DFT results

With GGA-PBEsol, we obtain for a neutral Mg vacancy (7-fold site) in Mg4PdAg2 (R-3m) (28-atom cell, from the pure elements) a defect formation enthalpy ΔHf of 1.8 eV.

With r²SCAN, we obtain for a neutral Sb-on-As antisite defect in ordered In0.5Al0.5As0.25Sb0.75 (P1, no. 1) (32-atom simulation cell, with respect to the elemental phases) a defect formation enthalpy ΔHf of 0.3 eV.

With vdW-DF-cx, we obtain for a sheet of PtVMoSe6 (Cm) (1 layer) a density of electronic states g(E) within roughly 0.2 eV on either side of the Fermi level of 0.468 states/eV per atom.

With r²SCAN, we obtain for Sc9Ga3O2 (P-3m1, no. 164) an a-axis length of 6.159 Å and a cell length c of 7.562 Å.

Calculations on In incorporated on the Zn sublattice in chalcopyrite ZnSnAs2 (1 out of 8) with GGA-PBEsol (remark: doubtful) yield a ΔE_sub of 0.5 eV.

With GGA-PBEsol, we obtain for Sb incorporated on the Bi sublattice in Ba2ScBiO6 (Fm-3m, no. 225) (1 out of 4) a ΔE_sub of -2.5 eV.

With PET-OMat-S (machine-learned potential), we obtain for the (11-20) surface of LaPdSi (P6_3/mmc, no. 194) (slab thickness = 6.3 Å) a surface energy γ of 1.2 J/m2.

Calculations on ZrTi2WN2 (Amm2) with PET-OMAD-S (machine-learned potential) yield a B0 of 222 GPa.

With HISS, we obtain for the (11-20) surface of ZnTe (P6422) (7.1 Å film) a valence band maximum below the vacuum level of 5.4 eV. Measurements on ZnTe (cubic) find an ionisation energy of 5.76 eV (298 K, photoelectric threshold).

Calculations on S substituting for O (6-fold site) in RbSr2BiO5 (Immm) (1 in 20) with GGA-PBEsol yield a ΔE_sub of 3.6 eV.

With vdW-DF2, we obtain for a neutral In vacancy (site 4 of 5) in MgLa3In12 (P4/mmm) (32-atom cell) a density of electronic states g(E) within roughly 0.4 eV on either side of the Fermi level of 0.529 states/eV per atom.

With GGA-PBEsol, we obtain for the (11-20) surface of Mg2Sc2Pt3 (R-3m, no. 166) (slab thickness = 9.1 Å) a surface energy γ of 1.4 J/m2.

With r²SCAN, we obtain for a neutral missing Mg atom (site 2 of 4) in ordered Mg0.5Cd0.125Zn0.375O (Pm, no. 6) (32-atom host supercell) a total spin magnetic moment of the cell of 1.999 Bohr magnetons and a largest on-site spin moment of 0.428 Bohr magnetons.

Calculations on Ag incorporated on the Pt sublattice in PtNiAl2 (I-4m2, no. 119) (1 out of 9) with r²SCAN (remark: doubtful) yield a ΔE_sub of 2.1 eV.

Calculations on Y2NiZn (Fm-3m) with r²SCAN yield a formation enthalpy of -0.3 eV per atom.

Calculations on V8GaC4 (P-1) with DFT-LDA yield a density of electronic states g(E) within roughly 0.4 eV on either side of the Fermi level of 0.713 states/eV per atom.

Calculations on a neutral Ag-on-Se antisite (3-fold site) in a sheet of AgBSe2 (32-atom cell, from the pure elements) with HSE (remark: doubtful: it includes the strain energy of another functional's geometry) yield a defect formation enthalpy ΔHf of 2.7 eV.

Calculations on a (001) surface slab of Y5Ir2 (thickness: approx. 7 Å) with HSE yield an E_vac − EF of 3.1 eV.

Calculations on the (110) surface of Sr2OsH6 (Fm-3m) (10.7 Å film) with BLYP yield a conduction band minimum below the vacuum level of 1.9 eV.

With HSE, we obtain for the (101) surface of Lu2MoO6 (I-42m, no. 121) (slab thickness = 7.7 Å) a calculated band gap Eg of 5.0 eV.

With PET-MAD-S 1.6 (machine-learned potential), we obtain for Cs2NaScH6 (Fm-3m, no. 225) a volume of 18 Å3/atom.

Calculations on the (001) surface of Ti2BN (Cmcm, no. 63) (slab thickness = 6.0 Å) with GGA-PBEsol yield an E_vac − EF of 3.5 eV.

Calculations on Co4Ni (I4/m, no. 87) with vdW-DF-C09 yield a calculated band gap Eg of 0.0 eV.

Calculations on Al substituting for Zn (site 2 of 4) in Zn4SeTe3 (P3m1) (2.78% Al) with r²SCAN yield an a-axis length of 4.254 Å, a cell length c of 13.91 Å, an average distance from the dopant site to its 4 nearest neighbors of 2.559 Å and a ΔV/V (per-atom volumes) of 0.505 %.